DFT results

1. Bi occupying the Si site at the junction of C49 TiSi$_2$(131) with Si(111), 1.3×10¹⁴ per cm²: r²SCAN (remark: an idealized interface; this method failed its lab check) n-type SBH 0.53 eV, SBH for holes 0.25 eV
2. Ni3Sb on β-Ga2O3(001): r2SCAN with HSE06 band edges (remark: this method failed its lab check) φ$_{Bn}$ 1.21 eV, φ$_{Bp}$ 2.98 eV
3. Al$_3$Sc(111)/YOF(0001) (rhombohedral oxyfluoride structure): r2SCAN+rVV10 with HSE06 band edges φ$_{Bn}$ 2.36 eV
4. Fm-3m Rb2PbCl6(100) on P-1 HfZrO4(001) [baddeleyite (001)]: r2SCAN+rVV10 work of separation per unit area 0.36 J m⁻², shortest interfacial contact distance 2.73 Å, interface dipole Δ -1.66 eV
5. trigonal CaI$_2$(0001)/rhombohedral double perovskite Ba$_2$BiSbO$_6$(10$\bar{1}$1) junction: r2SCAN+rVV10 with HSE06 band edges VBM of the film relative to the substrate -3.01 eV, CBM of the film relative to the substrate -1.43 eV
6. cubic LaNi$_2$(100) with an orthorhombic NiGe(001) overlayer: r2SCAN+rVV10 work of separation per unit area 2.99 J m⁻², shortest interfacial contact distance 2.24 Å, contact potential difference 2.09 eV
7. LaRh$_2$/CdTe(110): r2SCAN with HSE06 band edges (remark: this method failed its lab check) φ$_{Bn}$ 0.08 eV, φ$_{Bp}$ 1.17 eV
8. hexagonal CaIn$_2$P$_2$(0001) with a MAX-phase Ti$_2$GaN(0001) overlayer: r2SCAN+rVV10 (remark: this method failed a lab check: work of separation) work of separation per unit area 2.73 J m⁻²
9. orthorhombic Si$_2$CN$_4$(100) with a cubic MnS(100) overlayer: r2SCAN+rVV10 work of separation per unit area 0.73 J m⁻², shortest interfacial contact distance 2.02 Å, interface dipole Δ -1.27 eV
10. SiC(110) [F$\bar{4}$3m]/rutile-type CoF$_2$(110) junction: r2SCAN+rVV10 with HSE06 band edges VBM of the film relative to the substrate 1.17 eV, CBM of the film relative to the substrate -1.57 eV
11. LaIr5 on O-terminated diamond(001): r2SCAN with HSE06 band edges (remark: this method failed its lab check) φ$_{Bn}$ 3.69 eV, φ$_{Bp}$ 1.60 eV
12. tetragonal BiOCl(001) with a hexagonal TaSi$_2$(10$\bar{1}$0) overlayer: r2SCAN+rVV10 (remark: this method failed a lab check: work of separation) work of separation per unit area 0.88 J m⁻²